4H-SiC, Fᵢ–C_Si complex, hexagonal Si site, spin moment 0 μB in charge state +1 and 1 μB in charge state 0; r2SCAN (remark: one charge is never the lowest (negative U); such values missed their lab check); reorganization energy in charge state +1, from the optimized geometry of charge state 0: 0.54 eV; dimensionless Huang–Rhys coupling constant S for the defect relaxing in charge state +1 from its charge 0 geometry: 9.1; energy of the effective phonon mode at charge +1, 1D configuration coordinate for the +1/0 transition: 54 meV; reorganization energy in charge state 0, from the optimized geometry of charge state +1: 0.57 eV; dimensionless Huang–Rhys coupling constant S for the defect relaxing in charge state 0 from its charge +1 geometry: 8.4; energy of the effective phonon mode at charge 0, 1D configuration coordinate for the +1/0 transition: 63 meV
bixbyite In₂O₃, Ag_In defect, on In bonded to 6 O at 2.19 Å on average, magnetization 0 μB per cell at charge 0 and 1 μB per cell at charge -1; HSE06 (remark: such values missed their lab check); reorganization energy in charge state 0, from the optimized geometry of charge state -1: 0.96 eV; dimensionless Huang–Rhys coupling constant S for the defect relaxing in charge state 0 from its charge -1 geometry: 20; energy of the effective phonon mode at charge 0, 1D configuration coordinate for the 0/-1 transition: 42 meV; reorganization energy in charge state -1, from the optimized geometry of charge state 0: 1.08 eV; dimensionless Huang–Rhys coupling constant S for the defect relaxing in charge state -1 from its charge 0 geometry: 25; energy of the effective phonon mode at charge -1, 1D configuration coordinate for the 0/-1 transition: 39 meV
quartz (SiO₂) (P3₂21), V_Si–Zr_Si complex, total magnetization (μB): 1 for q = +1, 0 for q = 0; HSE06 (remark: from an extrapolated curve; such values missed their lab check); reorganization energy in charge state +1, from the optimized geometry of charge state 0: 1.48 eV; dimensionless Huang–Rhys coupling constant S for the defect relaxing in charge state +1 from its charge 0 geometry: 56
AlN, P_Al defect, total magnetization (μB): 0 for q = +2, 1 for q = +1; HSE06 (remark: one charge is never the lowest (negative U); such values missed their lab check); reorganization energy in charge state +2, from the optimized geometry of charge state +1: 1.93 eV; dimensionless Huang–Rhys coupling constant S for the defect relaxing in charge state +2 from its charge +1 geometry: 29; energy of the effective phonon mode at charge +2, 1D configuration coordinate for the +2/+1 transition: 64 meV; energy of the effective phonon mode at charge +1, 1D configuration coordinate for the +2/+1 transition: 58 meV; emission linewidth at 0 K for hole capture by the +1 charge state: 0.85 eV